Relaxed structures from a DFT study of one Cl atom on free-standing monolayer h-BN with a single B vacancy whose 3 rim atoms are replaced by O

They can include metastable forms, forms that only their symmetry keeps from distorting, and reference structures, such as a clean host or a free molecule. Many lattices were held, and may come from another functional. Learned potentials proposed many of the starting structures, and made any amorphous part.

A sheet (35 B, 1 Cl, 33 N and 3 O atoms, net moment 1 μB), relaxed in r2SCAN+rVV10:
72
Lattice="14.9898 0 0 -7.4949 12.9816 0 0 0 14" pbc="T T F"
N 2.478 1.429 5.747
N 12.551 1.431 5.715
N 10.022 1.451 5.736
O 0.019 1.551 5.727
B -1.196 2.184 5.726
B 1.237 2.18 5.741
B 8.766 2.174 5.744
B 11.287 2.159 5.734
N -1.23 3.625 5.737
N 1.268 3.623 5.747
N 6.262 3.614 5.747
N 8.764 3.614 5.741
N 11.268 3.604 5.739
B -2.479 4.338 5.744
B 0.02 4.345 5.748
B 5.011 4.331 5.749
B 7.513 4.336 5.744
B 10.015 4.332 5.744
N 5.016 5.777 5.746
N 7.514 5.78 5.742
N 10.011 5.777 5.749
B 6.266 6.504 5.741
B 8.761 6.505 5.746
N 3.766 7.94 5.747
N 6.269 7.951 5.733
N 8.758 7.953 5.747
B 5.015 8.658 5.735
B 7.514 8.691 5.736
N 5.009 10.099 5.723
N 7.513 10.15 5.727
B 6.244 10.848 5.715
B -6.205 10.85 5.742
O -6.142 12.219 5.741
O 6.181 12.219 5.678
B 5.046 12.971 5.742
B 5.015 0.009 5.763
B 7.51 0.011 5.76
B 9.993 0.019 5.772
N 5.003 1.45 5.756
N 7.513 1.453 5.752
B 3.74 2.158 5.752
B 6.257 2.172 5.753
N 3.759 3.605 5.751
B 2.517 4.337 5.752
N -2.481 5.779 5.757
N 0.019 5.784 5.759
N 2.518 5.779 5.755
B -3.73 6.499 5.758
B -1.231 6.501 5.764
B 1.269 6.5 5.76
B 3.767 6.497 5.75
N -3.728 7.941 5.766
N -1.23 7.943 5.774
N 1.268 7.942 5.763
B -4.977 8.662 5.757
B -2.479 8.662 5.773
B 0.019 8.663 5.773
B 2.516 8.658 5.755
N -4.972 10.101 5.758
N -2.475 10.104 5.776
N 0.02 10.107 5.775
N 2.513 10.101 5.752
B -3.723 10.823 5.767
B -1.229 10.828 5.775
B 1.266 10.827 5.767
B 3.761 10.802 5.765
N -3.723 12.265 5.763
N -1.23 12.27 5.767
N 1.265 12.271 5.758
N 3.76 12.266 5.779
B -4.988 12.959 5.751
Cl 3.863 12.285 8.322

A sheet (35 B, 1 Cl, 33 N and 3 O atoms, net moment 1 μB), relaxed in r2SCAN+rVV10:
72
Lattice="14.9898 0 0 -7.4949 12.9816 0 0 0 14" pbc="T T F"
N 2.474 1.411 5.746
O 0.015 1.534 5.707
B 1.237 2.164 5.74
N -1.234 3.607 5.745
N 7.509 10.132 5.745
B -6.21 10.833 5.749
B 6.238 10.827 5.739
O -6.147 12.202 5.736
N 3.752 12.245 5.74
O 6.174 12.2 5.711
B -4.992 12.941 5.749
B 5.018 12.919 5.75
N 4.998 1.432 5.77
N 7.507 1.435 5.773
N 10.015 1.433 5.752
N 12.544 1.411 5.755
B 3.736 2.14 5.763
B -1.185 2.175 5.752
B 6.252 2.154 5.774
B 8.759 2.155 5.766
B 11.261 2.152 5.768
N 1.264 3.605 5.762
N 3.754 3.588 5.771
N 6.257 3.596 5.776
N 8.758 3.597 5.77
N 11.26 3.59 5.752
B -2.485 4.321 5.761
B 0.016 4.329 5.761
B 2.513 4.321 5.773
B 5.006 4.314 5.776
B 7.506 4.319 5.775
B 10.007 4.317 5.766
N -2.486 5.76 5.773
N 0.014 5.766 5.775
N 2.513 5.762 5.78
N 5.011 5.76 5.778
N 7.508 5.763 5.775
N 10.005 5.761 5.771
B -3.736 6.482 5.775
B -1.236 6.483 5.779
B 1.264 6.484 5.781
B 3.762 6.481 5.779
B 6.261 6.488 5.775
B 8.754 6.488 5.773
N -3.734 7.923 5.778
N -1.236 7.924 5.785
N 1.262 7.925 5.785
N 3.76 7.923 5.777
N 6.263 7.935 5.768
N 8.753 7.935 5.768
B -4.982 8.645 5.771
B -2.484 8.644 5.783
B 0.013 8.645 5.786
B 2.511 8.643 5.779
B 5.009 8.643 5.769
B 7.508 8.674 5.761
N -4.977 10.084 5.765
N -2.481 10.085 5.782
N 0.014 10.088 5.785
N 2.507 10.084 5.772
N 5.003 10.083 5.756
B -3.728 10.805 5.771
B -1.234 10.809 5.783
B 1.261 10.809 5.778
B 3.753 10.801 5.756
N -3.727 12.248 5.765
N -1.234 12.252 5.78
N 1.262 12.253 5.773
B -2.484 12.972 5.772
B 0.012 12.974 5.776
B 2.509 12.972 5.759
Cl 12.626 1.374 8.293

A sheet (35 B, 1 Cl, 33 N and 3 O atoms, net moment 1 μB), relaxed in r2SCAN+rVV10:
72
Lattice="14.9898 0 0 -7.4949 12.9816 0 0 0 14" pbc="T T F"
O -0.002 1.542 5.73
N 7.493 10.142 5.748
B 6.221 10.839 5.748
O -6.162 12.212 5.728
O 6.158 12.211 5.723
B 4.996 0.001 5.776
B 7.493 0.002 5.784
B 9.989 0.001 5.779
N 2.458 1.421 5.751
N 4.983 1.442 5.771
N 7.493 1.445 5.782
N 10.003 1.442 5.78
N 12.528 1.421 5.759
B -1.223 2.174 5.762
B 1.218 2.174 5.756
B 3.721 2.151 5.767
B 6.238 2.164 5.778
B 8.748 2.163 5.783
B 11.265 2.15 5.777
N -1.252 3.615 5.786
N 1.247 3.615 5.779
N 3.738 3.598 5.775
N 6.242 3.606 5.779
N 8.744 3.606 5.786
N 11.247 3.598 5.787
B -2.501 4.33 5.793
B -0.002 4.336 5.79
B 2.497 4.33 5.782
B 4.991 4.324 5.779
B 7.493 4.328 5.782
B 9.995 4.324 5.789
N -2.502 5.772 5.8
N -0.002 5.775 5.799
N 2.497 5.772 5.79
N 4.995 5.77 5.781
N 7.493 5.773 5.782
N 9.99 5.77 5.792
B -1.253 6.493 5.802
B 1.248 6.493 5.797
B 3.746 6.491 5.785
B 6.245 6.497 5.778
B 8.74 6.497 5.785
B 11.239 6.491 5.797
N -3.75 7.933 5.796
N -1.252 7.934 5.803
N 1.247 7.934 5.798
N 3.745 7.933 5.784
N 6.248 7.945 5.772
N 8.737 7.945 5.779
B -4.998 8.654 5.785
B -2.5 8.654 5.798
B -0.002 8.656 5.799
B 2.495 8.654 5.79
B 4.993 8.654 5.774
B 7.492 8.683 5.767
N -4.993 10.094 5.775
N -2.497 10.096 5.792
N -0.002 10.098 5.795
N 2.492 10.096 5.787
N 4.988 10.093 5.766
B -6.226 10.838 5.754
B -3.744 10.815 5.78
B -1.25 10.82 5.791
B 1.245 10.82 5.79
B 3.738 10.815 5.775
N -3.743 12.258 5.77
N -1.25 12.262 5.785
N 1.245 12.262 5.785
N 3.738 12.258 5.77
B -5.005 12.954 5.753
B 5.001 12.953 5.754
Cl -7.452 12.929 8.277

A sheet (35 B, 1 Cl, 33 N and 3 O atoms, net moment 1 μB), relaxed in r2SCAN+rVV10:
72
Lattice="14.9898 0 0 -7.4949 12.9816 0 0 0 14" pbc="T T F"
O -0.001 1.542 5.74
O -6.161 12.211 5.745
O 6.158 12.211 5.731
B 4.997 0 5.805
B 7.494 0.001 5.815
B 9.99 0 5.802
N 2.459 1.421 5.771
N 4.984 1.441 5.795
N 7.494 1.444 5.802
N 10.003 1.441 5.792
N 12.528 1.421 5.763
B 3.722 2.15 5.789
B 11.265 2.15 5.783
B -1.222 2.173 5.768
B 1.219 2.173 5.773
B 6.239 2.163 5.798
B 8.748 2.163 5.796
N -1.251 3.614 5.794
N 1.248 3.614 5.801
N 3.739 3.597 5.798
N 6.242 3.605 5.794
N 8.744 3.605 5.793
N 11.248 3.597 5.792
B -2.5 4.329 5.801
B -0.001 4.335 5.81
B 2.497 4.329 5.809
B 4.991 4.323 5.8
B 7.494 4.328 5.794
B 9.996 4.323 5.795
N -2.501 5.771 5.818
N -0.002 5.774 5.83
N 2.498 5.771 5.826
N 4.996 5.769 5.807
N 7.493 5.772 5.792
N 9.991 5.769 5.799
B -1.252 6.492 5.831
B 1.249 6.492 5.835
B 3.747 6.49 5.82
B 6.246 6.497 5.798
B 8.741 6.497 5.795
B 11.24 6.49 5.812
N -3.749 7.932 5.817
N -1.25 7.933 5.84
N 1.248 7.934 5.843
N 3.746 7.932 5.824
N 6.249 7.944 5.793
N 8.738 7.944 5.792
B -4.997 8.653 5.802
B -2.499 8.653 5.83
B -0.001 8.655 5.844
B 2.496 8.653 5.834
B 4.994 8.653 5.804
B 7.493 8.683 5.784
N -4.992 10.093 5.795
N -2.496 10.095 5.829
N -0.001 10.097 5.842
N 2.493 10.095 5.829
N 4.989 10.093 5.794
N 7.493 10.142 5.765
B -6.225 10.838 5.771
B -3.742 10.814 5.808
B -1.249 10.819 5.832
B 1.246 10.819 5.832
B 3.739 10.815 5.805
B 6.222 10.838 5.766
N -3.742 12.257 5.798
N -1.249 12.261 5.821
N 1.247 12.261 5.819
N 3.739 12.257 5.793
B -5.004 12.953 5.774
B 5.001 12.953 5.765
Cl -7.489 12.973 8.269

A sheet (35 B, 1 Cl, 33 N and 3 O atoms, net moment 1 μB), relaxed in r2SCAN+rVV10:
72
Lattice="14.9898 0 0 -7.4949 12.9816 0 0 0 14" pbc="T T F"
Cl 12.532 1.411 5.706
N 12.53 1.407 8.248
N 2.461 1.405 8.282
N 4.985 1.426 8.278
N 7.494 1.429 8.279
N 10.002 1.428 8.284
O 0.002 1.528 8.277
B 3.723 2.135 8.277
B 6.239 2.148 8.276
B 8.746 2.15 8.278
B 11.247 2.147 8.256
B -1.199 2.17 8.252
B 1.223 2.158 8.275
N -1.248 3.602 8.28
N 1.25 3.599 8.272
N 3.741 3.582 8.273
N 6.244 3.591 8.274
N 8.745 3.591 8.275
N 11.247 3.584 8.28
B 0.003 4.323 8.275
B 2.5 4.315 8.271
B 4.993 4.308 8.273
B 7.493 4.314 8.273
B 9.994 4.311 8.276
B 12.491 4.316 8.274
N -2.499 5.755 8.276
N 0.001 5.761 8.277
N 2.5 5.756 8.272
N 4.998 5.754 8.272
N 7.495 5.757 8.273
N 9.992 5.756 8.276
B -1.249 6.478 8.276
B 1.251 6.478 8.274
B 3.749 6.475 8.273
B 6.248 6.482 8.273
B 8.741 6.483 8.274
B 11.241 6.476 8.275
N -3.747 7.917 8.275
N -1.249 7.918 8.276
N 1.249 7.919 8.276
N 3.748 7.917 8.277
N 6.25 7.929 8.275
N 8.74 7.929 8.276
B -2.497 8.638 8.276
B 0 8.64 8.277
B 2.498 8.637 8.279
B 4.996 8.638 8.276
B 9.995 8.639 8.277
B 7.495 8.668 8.277
N -4.989 10.078 8.28
N -2.494 10.08 8.278
N 0.001 10.082 8.28
N 2.494 10.079 8.284
N 4.991 10.078 8.278
N 7.496 10.126 8.281
B -6.223 10.827 8.284
B -3.74 10.799 8.28
B -1.247 10.803 8.279
B 1.248 10.803 8.281
B 3.741 10.796 8.283
B 6.226 10.822 8.278
O -6.16 12.197 8.294
N -3.74 12.242 8.281
N -1.247 12.246 8.279
N 1.249 12.247 8.282
N 3.74 12.24 8.29
O 6.161 12.195 8.28
B -5.005 12.935 8.285
B 5.005 12.913 8.256
B -2.497 12.966 8.279
B 0 12.968 8.279
B 2.496 12.966 8.281
